DFT results

A film with its surfaces parallel to the (111) planes of Cu (t ≈ 8 Å, outermost Cu atoms replaced with Fe) was studied in GGA-PBE, where its electronic density of states near the Fermi level (within about 0.2 eV) equals 0.998 states/eV per atom, its DOS spin polarization near E_F equals -60.49 % and its largest atomic spin magnetic moment equals 2.598 Bohr magnetons.

A film with its surfaces parallel to the (001) planes of Sr₂VO₄ (t ≈ 13 Å, outermost Sr atoms replaced with Ba) was studied in LDA, where its electronic density of states near the Fermi level (within about 0.2 eV) equals 0.324 states/eV per atom, its DOS spin polarization near E_F equals 80.32 % and its largest atomic spin magnetic moment equals 0.650 Bohr magnetons.

A film with its surfaces parallel to the (110) planes of HfCd (≈9-Å-thick layer, film plane {100} in the underlying cubic frame, outermost Cd exchanged for Tl) was studied in GGA-PBEsol, where its electronic density of states near the Fermi level (within about 0.2 eV) equals 0.919 states/eV per atom.

the fcc Ag (001) surface (film thickness 10.1 Å) was studied in rev-vdW-DF2, where its electronic density of states near the Fermi level (within about 0.2 eV) equals 0.244 states/eV per atom.

Within rev-vdW-DF2, the YP (001) surface (#225) (film thickness 8.4 Å) (remark: doubtful) is found to have an electronic density of states near the Fermi level (within about 0.2 eV) of 0.076 states/eV per atom.

The (110) surface of MnPtSb (F-43m) (8.8 Å film) was studied in GGA-PBE, where its electronic density of states near the Fermi level (within about 0.2 eV) equals 0.382 states/eV per atom, its DOS spin polarization near E_F equals 42.11 % and its largest atomic spin magnetic moment equals 3.969 Bohr magnetons.

the 1H-CaAlSi (112̄0) surface (film thickness 8.4 Å) was studied in r²SCAN, where its electronic density of states near the Fermi level (within about 0.2 eV) equals 0.479 states/eV per atom.

The (001) surface of ThGe2 (Cmcm) (9.9 Å film) was studied in r²SCAN (remark: doubtful), where its electronic density of states near the Fermi level (within about 0.2 eV) equals 0.480 states/eV per atom.

Within GGA-PBE, the NbMo₂ (101̄0) surface (#164) (film thickness 5.3 Å) (remark: doubtful: the cells may differ in a second way, such as a distortion that only some of them made, so their differences needn't come from the stated change) is found to have an electronic density of states near the Fermi level (within about 0.2 eV) of 1.133 states/eV per atom.

the ordered Mo₀.₇₅W₀.₂₅Si₂ (010) surface (#71) (film thickness 7.9 Å) was studied in GGA-PBE, where its electronic density of states near the Fermi level (within about 0.2 eV) equals 0.491 states/eV per atom.

Within LDA, TaSnSe₄ (#10) is found to have an electronic density of states near the Fermi level (within about 0.2 eV) of 0.435 states/eV per atom, a G_VRH of 24.13 GPa, an isotropic Young's modulus in the Voigt–Reuss–Hill (VRH) scheme of 61.45 GPa and a polycrystalline Poisson's ratio ν (Hill average) of 0.273.

Within r²SCAN, the (11-20) surface of Hf4C3N (R-3m) (4.9 Å film) is found to have an electronic density of states near the Fermi level (within about 0.2 eV) of 0.417 states/eV per atom.

Within GGA-PBE, the trigonal Ti₂C (112̄0) surface (#166) (film thickness 6.2 Å) is found to have an electronic density of states near the Fermi level (within about 0.2 eV) of 1.252 states/eV per atom.

the TaGe₂Sb (112̄0) surface (#160) (film thickness 7.3 Å) was studied in GGA-PBE, where its electronic density of states near the Fermi level (within about 0.2 eV) equals 0.439 states/eV per atom.

Within GGA-PBEsol, the Nb₅Te₄ (001) surface (#87) (film thickness 5.5 Å) is found to have an electronic density of states near the Fermi level (within about 0.2 eV) of 0.741 states/eV per atom.

Within rev-vdW-DF2, an isolated sheet of HfPtS₂Te₂ (#6) (1L) is found to have an electronic density of states near the Fermi level (within about 0.2 eV) of 0.170 states/eV per atom.

the RuIr₅ (010) surface (#12) (film thickness 8.1 Å) was studied in r²SCAN (remark: doubtful), where its electronic density of states near the Fermi level (within about 0.2 eV) equals 1.099 states/eV per atom.

the Ni (111) surface (#225) (film thickness 4.0 Å) was studied in GGA-PBE, where its electronic density of states near the Fermi level (within about 0.2 eV) equals 1.773 states/eV per atom, its DOS spin polarization near E_F equals -80.89 % and its largest atomic spin magnetic moment equals 0.716 Bohr magnetons.

Within PBE+D3(BJ), an isolated sheet of HfVS₄ (#10) (1L) is found to have an electronic density of states near the Fermi level (within about 0.2 eV) of 0.462 states/eV per atom, a DOS spin polarization near E_F of 90.96 % and a largest atomic spin magnetic moment of 1.031 Bohr magnetons.

Within GGA-PBEsol, the CuZnSn (110) surface (#69) (film thickness 6.8 Å) is found to have an electronic density of states near the Fermi level (within about 0.2 eV) of 0.255 states/eV per atom.

A film with its surfaces parallel to the (111) planes of Ir (thickness: approx. 11 Å) was studied in vdW-DF, where its electronic density of states near the Fermi level (within about 0.2 eV) equals 1.208 states/eV per atom.

Within GGA-PBE, ScTaB₂ (#31) is found to have an electronic density of states near the Fermi level (within about 0.2 eV) of 0.511 states/eV per atom.

Within GGA-PBEsol, rutile VO2 (P42/mnm) (remark: doubtful) is found to have an electronic density of states near the Fermi level (within about 0.2 eV) of 0.794 states/eV per atom.

Within r²SCAN, the Heusler MnNi₂Sb (110) surface (film thickness 6.3 Å) is found to have an electronic density of states near the Fermi level (within about 0.2 eV) of 0.680 states/eV per atom, a DOS spin polarization near E_F of -18.53 % and a largest atomic spin magnetic moment of 4.068 Bohr magnetons.

Within GGA-PBE, the HfIrSi₂ (100) surface (#31) (film thickness 6.1 Å) is found to have an electronic density of states near the Fermi level (within about 0.2 eV) of 0.508 states/eV per atom.

the NiCuAl (100) surface (#44) (film thickness 4.1 Å) was studied in GGA-PBE, where its electronic density of states near the Fermi level (within about 0.2 eV) equals 0.861 states/eV per atom.

The (110) surface plane of β-brass (CuZn) (#221) (film thickness 6.2 Å) was studied in PBE+D3(BJ), where its electronic density of states near the Fermi level (within about 0.2 eV) equals 0.360 states/eV per atom.

A film with its surfaces parallel to the (112̄0) planes of ordered Hf₀.₅Zr₀.₅ (t ≈ 8 Å, outermost Hf atoms replaced with Ga) was studied in GGA-PBEsol, where its electronic density of states near the Fermi level (within about 0.2 eV) equals 1.362 states/eV per atom.

Within GGA-PBE, Ta₂Nb₂CN₃ (#156) is found to have an electronic density of states near the Fermi level (within about 0.2 eV) of 0.345 states/eV per atom.

RuIr (#59) was studied in rev-vdW-DF2, where its electronic density of states near the Fermi level (within about 0.2 eV) equals 0.903 states/eV per atom and its average v_F equals 5.164 10⁵ m/s.

the CoPtSi₄ (112̄0) surface (#166) (film thickness 5.9 Å) was studied in GGA-PBE, where its electronic density of states near the Fermi level (within about 0.2 eV) equals 0.483 states/eV per atom.

the MnNiSeTe (112̄0) surface (#156) (film thickness 3.9 Å) was studied in r²SCAN (remark: doubtful), where its electronic density of states near the Fermi level (within about 0.2 eV) equals 0.576 states/eV per atom, its DOS spin polarization near E_F equals 91.57 % and its largest atomic spin magnetic moment equals 4.086 Bohr magnetons.